Simulation summary

the interstitial O2 molecule in InGaZnO4 (amorphous, low density, 4.75 g/cm³) was studied in DD-PBE0 (remark: a learned potential made the glass; not checked against measurements, and a related check on crystals missed), where its standard deviation of the transition level ε(0/-2) over void-adjacent sites equals 0.17 eV, its standard deviation of the transition level ε(0/-1) over void-adjacent sites equals 0.26 eV and its standard deviation of the transition level ε(-1/-2) over void-adjacent sites equals 0.18 eV.
Within r2SCAN meta-GGA, (O2)_i in a-GaZnO (Ga:Zn = 5:1) (remark: a learned potential made the glass; not checked against measurements, and a related check on crystals missed) is found to have a standard deviation of the transition level ε(0/-2) over void-adjacent sites of 0.11 eV, a standard deviation of the transition level ε(0/-1) over void-adjacent sites of 0.23 eV and a standard deviation of the transition level ε(-1/-2) over void-adjacent sites of 0.16 eV.